Simulation summary

With PBEsol, we obtain for Li3AsSe4 (P-43m) a volume per atom of 23.5 Å³/atom.
With r2SCAN, we obtain for La2Zn3NiAl2 intermetallic (P3m1, trigonal) a volume per atom of 20.8 Å³/atom.